Crystal, Case, Method, Remark, ²H QCC (C_Q) [MHz], ηQ
low-density a-InGaZnO4 (ρ = 5.24 g/cm³), "H atom (neighbours Zn at 1.54 Å (which has 3 O); nearest O at 2.44 and 2.61 Å) at an O vacancy holding one H (charge -1; as H on metal; the missing O was bonded to 2 In and 2 Zn; nearest metals In at 1.7 Å, Zn at 1.8 Å, In at 2.1 Å, Zn at 2.3 Å and Ga at 3.4 Å)", DFT (r2SCAN), "such values missed their lab check, which had only other elements; a learned potential made the glass; it may ionize in a larger cell; metals trap two of the electrons, and in HSE06 such forms are almost never as stable as charge +1", 0.072, 0.04